Simulation summary

compound, case, method, electron band mass [m_0]
cubic perovskite strontium tin oxide, +1.5% biaxial strain in the (111) plane, DFT (PBEsol), 0.19